## Ni (111) deposited on Ca-terminated CaZrO3 (010)
r2SCAN+rVV10 results
interface spacing: 2.33 Å

## CuAu (101) deposited on polar orthorhombic hafnia-structured ZrO2 (210)
r2SCAN+rVV10 results
interface spacing: 1.99 Å

## Pb(001) on TiO2(001) (brookite structure)
r2SCAN+rVV10 results
interface spacing: 2.39 Å

## Ta(110) on NaTaO3(120) (orthorhombic perovskite structure)
r2SCAN+rVV10 results
interface spacing: 1.26 Å